{"compound": "Cd2Al2Te5", "space_group": "No. 44", "method": "r2SCAN", "volume [Å³/atom]": 34.0}
{"compound": "VCl4", "space_group": "No. 14", "method": "r2SCAN+U", "formation energy [eV/atom]": -1.23}
{"compound": "Rb2ThBr6", "space_group": "No. 87", "method": "r2SCAN", "density [g/cm³]": 4.19, "energy above competing phases [meV/atom]": 8, "cohesive energy [eV/atom]": 3.76}
{"compound": "Mg3V2O5", "space_group": "P21/m", "method": "r2SCAN", "density [g/cm³]": 4.45, "energy above competing phases [meV/atom]": 13, "cohesive energy [eV/atom]": 5.54}
{"compound": "Nb2NiC", "space_group": "No. 194", "method": "r2SCAN", "density [g/cm³]": 7.94, "energy above competing phases [meV/atom]": 202, "cohesive energy [eV/atom]": 6.59, "states at Fermi level [per eV per atom]": 0.56}
{"compound": "MnRhP", "space_group": "P-62m", "lab value": "saturation moment per atom = 1 μB (Fe2P type)", "method": "r2SCAN", "largest atomic moment [μB]": 3.66, "magnetisation [T]": 0.00, "size of the spin polarisation at Fermi level [%]": 0.0, "lead of parallel spins over the best other order [meV per magnetic atom]": -8}
{"compound": "YNiGa2", "space_group": "No. 63", "method": "PBE", "formation energy [eV/atom]": -0.66}
{"compound": "Ni2SbF6", "space_group": "P-31m", "method": "r2SCAN+rVV10", "largest atomic moment [μB]": 1.54, "magnetisation [T]": 0.29, "size of the spin polarisation at Fermi level [%]": 100, "lead of parallel spins over the best other order [meV per magnetic atom]": 53}